Calculated properties

Compound & System & Functional & Remark & Core-level Co 2p3/2 binding energy (from the Fermi level, calibrated to one measured line) [eV] \\
\hline
adsorbate-free Co(0001) & surface Co atom (bonded to 9 Co, and to Sn of the adsorbate; level with the adsorbate-free surface's top heavy atom; one of 2 alike) beside reacted SnCl4 (split into Sn (on Co) and 4 × Cl (on Co)), surface coverage 1.19 nm⁻² & r²SCAN ΔSCF on r²SCAN+rVV10 geometries & its lab check passed, but had no case like this; its calibration, in a metal, may not carry over; other products may be lower; about the mean of a spin-split line & 778.36 \\